DFT results

formula	case	functional	remark	result
ring-opening reaction of cyclo[C(O)CCHCHCHCCH₂CH₂]* to adsorbed CCHCHCHCCH₂CH₂CO over Rh(211)	-	optB88-vdW//rev-vdW-DF2	not checked against measurements	reaction energy for separately adsorbed reactants and products -0.33 eV
bond cleavage in adsorbed CH₃C(CH₂)(CH₃)N yielding CH₃C(CH₂)CH₃* + N* on the Mo/Si termination of tetragonal MoSi₂(110)	-	optB88-vdW//rev-vdW-DF2	not checked against measurements	reaction energy for separately adsorbed reactants and products -0.31 eV
CHCCC(a) → CHC(a) + C2(a) on the molybdenum (321) surface	-	r2SCAN+rVV10//rev-vdW-DF2	not checked against measurements	reaction energy for separately adsorbed reactants and products -0.92 eV
bare Cu(111) surface	reaction SiMe2(C2H4CF3)(NMe2) → SiMe2(C2H4CF3)* + NMe2* (SiMe2(C2H4CF3)(NMe2) = (dimethylamino)dimethyl(3,3,3-trifluoropropyl)silane), 0.88 nm² cell	rev-vdW-DF2//r2SCAN+rVV10	not checked against measurements	reaction energy before product desorption, relative to the separated reactants -0.14 eV
reaction Mo(N(CH3)2)2(NH2)* → Mo(N(CH3)2)(NH2)* + N(CH3)2* on Mo/N-terminated β-Mo2N(001)	-	rev-vdW-DF2	this method puts whole depositions too far uphill	reaction energy for separately adsorbed reactants and products -0.11 eV
surface reaction Si₃H₈(ads) → SiH₃SiH₂(ads) + SiH₃(ads) on Ni/Si-terminated NiSi(111) with preadsorbed Si at a coverage of 2.6 nm⁻²	1.16 nm² cell	optB88-vdW//rev-vdW-DF2	not checked against measurements	reaction energy for separately adsorbed reactants and products -0.95 eV
dissociation of adsorbed C₂H₆ into 2 adsorbed CH₃ on Ru(101̄5)	-	RPBE//rev-vdW-DF2	not checked against measurements	reaction energy for separately adsorbed reactants and products -0.43 eV
surface reaction Al(N(CH₃)₂)[MeC(NMe)2]* → Al(N(CH₃)₂)* + MeC(NMe)2* on NiAl(110) terminated by Al and Ni	Me-amd: N,N'-dimethylacetamidinate	optB88-vdW//rev-vdW-DF2	this method puts whole depositions too far uphill	reaction energy for separately adsorbed reactants and products 0.98 eV
2×1-reconstructed Ge(001), otherwise H-terminated	reaction BH3(g) → BH2* + H* (dissociative adsorption) at the two atoms of one dimer (bare Ge and bare Ge), 2.56 nm² cell	HSE06-D3(BJ)//r2SCAN+rVV10 with a ωB97M-V cluster correction	not checked against measurements; other bonds change too	overall reaction energy, from the separated reactants to the product -1.63 eV
the reaction COOH* → CO* + OH* on Si-terminated Mo5Si3(110)	-	rev-vdW-DF2	not checked against measurements	reaction energy for separately adsorbed reactants and products -1.02 eV
Si(100)-(2×1):F with one F on each dimer atom	etch step (*Ge)2SiF2 + F(g) → (*Ge)SiF3 + *Ge• (F• breaking the Si-Ge back bond, from the Si side; once the site has reacted with 1 F2; Ge in place of two of the site's Si neighbours), 1.18 nm² cell	rev-vdW-DF2//r2SCAN+rVV10	not checked against measurements; its electronic state is in doubt; the path was followed in a higher electronic state	reaction energy ΔEr from the isolated reactants to the product -4.33 eV
N-loss step CH₃NC(CH₃)N* → CH₃CNCH₃* + N* on the ScSi(010) slab (Sc/Si-terminated, bulk cell edges c < a < b)	-	rev-vdW-DF2	not checked against measurements; the program warned about an electronic state	reaction energy for separately adsorbed reactants and products 0.62 eV
Al(CH₃CH(CH₃)O)(CH₃)* → Al(CH₃)* + CH₃CH(CH₃)O* on the Al-terminated Al₃Ti(110) surface	-	r2SCAN+rVV10//rev-vdW-DF2	this method puts whole depositions too far uphill	reaction energy for separately adsorbed reactants and products 0.39 eV
cleavage of hydrogen from surface-bound CH₃CNCH₂, with CH₂CNCH₂ and H both staying adsorbed, on θ-CuAl₂(001) terminated by aluminum	-	RPBE//rev-vdW-DF2	not checked against measurements; the surface itself rearranges	reaction energy for separately adsorbed reactants and products 0.21 eV
OH-terminated amorphous Al₂O₃ (7.2 OH nm⁻²)	reaction OH* + triazole → C2H2N3* + H2O (triazole = 1,2,4-triazole), 1.11 nm² cell	ωB97M-V//r2SCAN+rVV10	not checked against measurements; one patch of a glass that a learned potential made; other bonds change too; the slab has a lower form	reaction energy before product desorption, relative to the separated reactants -0.71 eV; reaction energy to the fully separated products, referenced to the separated reactants -0.04 eV; E_des of the gaseous product 0.68 eV
SiH₂OH* ⟶ SiH₂* + OH* dissociation on the mixed Ru/Si-terminated (110) facet of RuSi (CsCl type)	-	RPBE//rev-vdW-DF2	not checked against measurements	reaction energy for separately adsorbed reactants and products 0.89 eV
dissociation of adsorbed SiHF into adsorbed SiF and an adsorbed H atom on Si-terminated MnP-type RhSi(011) (axes b < a < c)	-	r2SCAN+rVV10//rev-vdW-DF2	not checked against measurements	reaction energy for separately adsorbed reactants and products 0.09 eV
the reaction Ta(NH)F4* → Ta(NH)F3* + F* on N-terminated ε-TaN(10-11)	-	rev-vdW-DF2	this method puts whole depositions too far uphill	reaction energy for separately adsorbed reactants and products -1.17 eV
a-Si₃N₄ with 4.3 NH₂/nm² and 4.3 NH/nm²	reaction N-H* + MoO2(acac)2 → N-MoO2(acac)* + Hacac (MoO2(acac)2 = bis(acetylacetonato)dioxomolybdenum) at a full inhibitor layer of acetic acid (bound by AcOH + NH2* → C2H3O2* + NH3; 4.3 per nm²), 1.16 nm² cell	rev-vdW-DF2//r2SCAN+rVV10	not checked against measurements; its edge-sharing tetrahedra may be unusually reactive; one patch of a glass that a learned potential made; the slab has a lower form	reaction energy before product desorption, relative to the separated reactants 0.26 eV; reaction energy to the fully separated products, referenced to the separated reactants 0.10 eV
SiF₄(ads) → SiF₃(ads) + F(ads) on Si-terminated IrSi(011) (axes b < a < c)	-	r2SCAN+rVV10//rev-vdW-DF2	not checked against measurements	reaction energy for separately adsorbed reactants and products -1.52 eV
otherwise clean Si(001)-2×1 in which one Ge atom sits in the nearest like top site that has no bond to the site	reaction PH2* → PH* + H* (decomposition of an adsorbed fragment; the group's H moves to a surface Si atom that is two bonds from its site, and its P atom bonds to a surface Ge atom that is two bonds from its site) at the two atoms of one dimer (Si-PH2 and Si-H), 2.36 nm² cell	RPBE//r2SCAN+rVV10	not checked against measurements; a bare dimer is flat rather than buckled in some state	reaction energy for forming the product at the most favourable site found -0.48 eV
CH₃CH(a) → CH₃(a) + CH(a) on the iridium (211) surface	-	RPBE//rev-vdW-DF2	not checked against measurements	reaction energy for separately adsorbed reactants and products -0.16 eV
GaN(0001) with 75% of the surface Ga atoms bearing OH and 25% bearing H₂O	reaction O-H* + SiMe3(NMe2) → O-SiMe3* + HNMe2 (SiMe3(NMe2) = (dimethylamino)trimethylsilane), 1.05 nm² cell	rev-vdW-DF2//r2SCAN+rVV10	not checked against measurements; the polar slab has an unscreened field; the slab has a lower form	reaction energy before product desorption, relative to the separated reactants -0.72 eV; reaction energy to the fully separated products, referenced to the separated reactants -0.44 eV; E_des of the gaseous product 0.28 eV
reaction AlH(CH₃)₂* + ScI₃* → AlH(CH₃)₂I* + ScI₂* on the Al/Sc-terminated Al₃Sc(111) surface	-	optB88-vdW//rev-vdW-DF2	this method puts whole depositions too far uphill	reaction energy for separately adsorbed reactants and products 0.89 eV
H-covered Ge(001)-2×1, with one P atom as the first atom's partner in its dimer	reaction H* + H* → H2(g) (recombinative desorption) at neighbouring atoms of two dimers in one row (Ge-H and Ge-H), no H on P, 2.56 nm² cell	r2SCAN+rVV10	not checked against measurements	ΔE_rxn (separated products) 1.51 eV; surface reaction energy excluding product desorption 1.44 eV; desorption energy of the gas-phase product 0.06 eV
CH₃NHCH_ads → CH₃NHC_ads + H_ads on silicon-terminated CoSi₂(111)	-	RPBE//rev-vdW-DF2	not checked against measurements	reaction energy for separately adsorbed reactants and products -0.05 eV
Ni(acac)2* → Ni(CH₃C(O)CHC(CH₂)O)(acac)* + H* on Ni(111)	acac: acetylacetonate	rev-vdW-DF2	this method puts whole depositions too far uphill	reaction energy for separately adsorbed reactants and products -0.30 eV
amorphous MoO₃ slab with a surface OH density of 4.1 per nm², modeling the native oxide on molybdenum	reaction [C4H9S]* + HfCl4 → Cl* + [C4H9S]HfCl3 at a full inhibitor layer of butanethiol (bound by BuSH + OH* → C4H9S* + H2O; 4.1 per nm²), less one molecule per cell,, 1.46 nm² cell	rev-vdW-DF2//r2SCAN+rVV10	not checked against measurements; one patch of a glass that a learned potential made	reaction energy to the fully separated products, referenced to the separated reactants 0.73 eV
p-OSG (SiCOH) with 2 CH3 per 3 Si (cell composition Si₂₇C₁₈O₄₅H₅₄)	reaction Si-CH3 + H2O → Si-OH + CH4 of one molecule with one Si-CH3 bond, at one 1.84 Å bond picked as typical, with the attacked Si bonded to 3 O and 1 C, and the leaving C to 3 H and 1 Si at angles of 111°, 111° and 112° to the bond	rev-vdW-DF2 on r2SCAN+rVV10 geometries	the same calculation in r2SCAN+rVV10 missed its lab check on reaction energies; the glass is a bond-switching model	reaction energy ΔE (from the isolated molecule and bare glass, byproduct released as gas, negative if favorable) -1.08 eV
AlN(0001) with 75% of the surface Al atoms bearing NH₂ and 25% bearing NH₃	reaction N-H* + Ru(EtCp)(dmpd) → N-Ru(EtCp)* + Hdmpd (Ru(EtCp)(dmpd) = (2,4-dimethylpentadienyl)(ethylcyclopentadienyl)ruthenium), 1.00 nm² cell	rev-vdW-DF2//r2SCAN+rVV10	not checked against measurements; the polar slab has an unscreened field	reaction energy to the fully separated products, referenced to the separated reactants 0.49 eV
CH₂CHC_ads → CHCHC_ads + H_ads on aluminum-terminated RuAl(100)	-	r2SCAN+rVV10//rev-vdW-DF2	not checked against measurements	reaction energy for separately adsorbed reactants and products 0.62 eV
the reaction Ti(CH3CH(CH2)CH3)Cl3* + H* → TiCl3* + CH3CH(CH3)CH3* on Al-terminated γ-TiAl(110)	-	r2SCAN+rVV10//rev-vdW-DF2	this method puts whole depositions too far uphill; the energy of spin polarization is rev-vdW-DF2's; the slab's lower magnetic state isn't used	reaction energy for separately adsorbed reactants and products 0.22 eV